Calculated properties

La2Ni3Si (space group P63/mmc); r2SCAN meta-GGA; R(450 nm): 57 %; R(550 nm): 58 %; R(633 nm): 59 %; R(650 nm): 59 %
PdAu2Sb6 (space group P-31m); r2SCAN+rVV10; R(450 nm): 69 %; R(550 nm): 71 %; R(633 nm): 68 %; R(650 nm): 68 %
Mg5Ga3 (space group I4/mcm); r2SCAN meta-GGA; R(450 nm): 75 %; R(550 nm): 75 %; R(633 nm): 79 %; R(650 nm): 80 %
LaPd2ZnGa (space group I-4m2); r2SCAN meta-GGA; R(450 nm): 48 %; R(550 nm): 55 %; R(633 nm): 66 %; R(650 nm): 66 %
Sr2Ni3CuSn4 (space group P-4m2); r2SCAN meta-GGA; R(450 nm): 40 %; R(550 nm): 47 %; R(633 nm): 55 %; R(650 nm): 57 %
Sc2MgAu4Sn (space group R-3m); r2SCAN meta-GGA; R(450 nm): 52 %; R(550 nm): 56 %; R(633 nm): 62 %; R(650 nm): 63 %
CaAu4ZnGa2 (space group R-3m); r2SCAN meta-GGA; R(450 nm): 64 %; R(550 nm): 66 %; R(633 nm): 75 %; R(650 nm): 75 %
RhPt2Ge4 (space group R-3m); r2SCAN meta-GGA; R(450 nm): 51 %; R(550 nm): 48 %; R(633 nm): 52 %; R(650 nm): 55 %
V2Fe3Ge (space group P63/mmc); r2SCAN meta-GGA; R(450 nm): 52 %; R(550 nm): 54 %; R(633 nm): 54 %; R(650 nm): 55 %
Ac4ThP5 (space group I4/m); r2SCAN+rVV10; R(450 nm): 29 %; R(550 nm): 32 %; R(633 nm): 31 %; R(650 nm): 31 %
MgMn2C (space group P63/mmc); r2SCAN meta-GGA; R(450 nm): 44 %; R(550 nm): 45 %; R(633 nm): 51 %; R(650 nm): 51 %
Y5Co2B6 (space group R-3m); r2SCAN meta-GGA; R(450 nm): 53 %; R(550 nm): 51 %; R(633 nm): 47 %; R(650 nm): 46 %
LaMg6Zn2 (space group P4/mmm); r2SCAN meta-GGA; R(450 nm): 77 %; R(550 nm): 74 %; R(633 nm): 72 %; R(650 nm): 71 %
Fe9Rh7 (space group Pm-3m); r2SCAN meta-GGA; R(450 nm): 59 %; R(550 nm): 57 %; R(633 nm): 54 %; R(650 nm): 53 %
Mg3RuPd2Sn3 (space group P-62m); r2SCAN meta-GGA; R(450 nm): 46 %; R(550 nm): 46 %; R(633 nm): 51 %; R(650 nm): 54 %
Ag15In4Al (space group P4/mmm); r2SCAN meta-GGA; R(450 nm): 68 %; R(550 nm): 83 %; R(633 nm): 86 %; R(650 nm): 86 %
Ba2PdPtCu6 (space group R-3m); r2SCAN meta-GGA; R(450 nm): 49 %; R(550 nm): 52 %; R(633 nm): 62 %; R(650 nm): 62 %
Y2Pd2Si3 (space group Cmcm); r2SCAN meta-GGA; R(450 nm): 45 %; R(550 nm): 48 %; R(633 nm): 49 %; R(650 nm): 49 %
Hf3Nb2Ga3 (space group P63/mcm); r2SCAN meta-GGA; R(450 nm): 49 %; R(550 nm): 55 %; R(633 nm): 56 %; R(650 nm): 55 %
Y4BiSeS2 (space group P2/m); r2SCAN meta-GGA; R(450 nm): 29 %; R(550 nm): 30 %; R(633 nm): 38 %; R(650 nm): 40 %
Pb2SbBr (space group R-3m); r2SCAN+rVV10; R(450 nm): 57 %; R(550 nm): 54 %; R(633 nm): 51 %; R(650 nm): 51 %
Pt2BiTe (space group P-3m1); r2SCAN+rVV10; R(450 nm): 55 %; R(550 nm): 64 %; R(633 nm): 65 %; R(650 nm): 66 %
Sr2Pd2Al3 (space group C2/m); r2SCAN meta-GGA; R(450 nm): 44 %; R(550 nm): 45 %; R(633 nm): 55 %; R(650 nm): 56 %
La2NiPdGe4 (space group Amm2); r2SCAN meta-GGA; R(450 nm): 45 %; R(550 nm): 48 %; R(633 nm): 47 %; R(650 nm): 48 %
TiPd2Pt (space group P4/mmm); r2SCAN meta-GGA; R(450 nm): 59 %; R(550 nm): 68 %; R(633 nm): 65 %; R(650 nm): 66 %
Hf2Pd3CuAl2 (space group P3m1); r2SCAN meta-GGA; R(450 nm): 43 %; R(550 nm): 40 %; R(633 nm): 36 %; R(650 nm): 35 %
SmNiGe2 (space group Cmcm); r2SCAN meta-GGA; R(450 nm): 48 %; R(550 nm): 46 %; R(633 nm): 49 %; R(650 nm): 50 %
Y2RhAuAl4 (space group Amm2); r2SCAN meta-GGA; R(450 nm): 48 %; R(550 nm): 53 %; R(633 nm): 57 %; R(650 nm): 57 %
La2CuAl7 (space group P4mm); r2SCAN meta-GGA; R(450 nm): 59 %; R(550 nm): 60 %; R(633 nm): 61 %; R(650 nm): 61 %
BaSnAs2 (space group I4/mcm); r2SCAN+rVV10; R(450 nm): 43 %; R(550 nm): 41 %; R(633 nm): 42 %; R(650 nm): 41 %
TaRh2Zn (space group I4/mmm); r2SCAN meta-GGA; R(450 nm): 51 %; R(550 nm): 51 %; R(633 nm): 50 %; R(650 nm): 49 %
Y4PdSe2S (space group P2/m); r2SCAN meta-GGA; R(450 nm): 31 %; R(550 nm): 29 %; R(633 nm): 34 %; R(650 nm): 35 %